| Compound | Space group | Method | Heat of formation [eV/atom] |
|---|---|---|---|
| PdIr2Y5 | I4/mcm, no. 140 | DFT (r2SCAN) | -0.77 |